free-standing (011) slab of polar orthorhombic (Pca21) HfO2 with 8 cation layers, P ∥ c, F⁻(ads) on the P+ face and substitutional F_O on the P− face, 1 of each per 37 Å² cell | r²SCAN+rVV10 (remark: not checked against measurements) | mean bond length of F bound to 1 cation (at the polarization's positive face): 1.90 Å | mean Bader charge of F bound to 1 cation (at the polarization's positive face): -0.69 e | avg. O bond length (O CN = 2, positive polar face): 1.97 angstrom | mean Bader charge of 2-coordinate oxygen at the positively polarised face: -1.25 e | avg. O bond length (O CN = 3, positive polar face): 2.09 angstrom | mean Bader charge of 3-coordinate oxygen at the positively polarised face: -1.29 e